{"formula": "ScYN₂ (110)", "sg": "P4/mmm", "case": "9.5 Å thick film", "xc": "PBE", "electron affinity χ [eV]": 3.0}
{"formula": "w-boron nitride (112̄0)", "case": "8.9 Å thick film", "xc": "PBE", "electron affinity χ [eV]": 2.8, "experiment": "BN (cubic, F-43m): electron affinity = -0.3 eV"}
{"formula": "diyttrium trichloride (010)", "sg": "C2/m", "case": "5.8 Å thick film", "xc": "PBE", "electron affinity χ [eV]": 2.9}
{"formula": "SnBiSbTe₄", "case": "two-dimensional structure", "xc": "revPBE", "electron affinity χ [eV]": 4.3}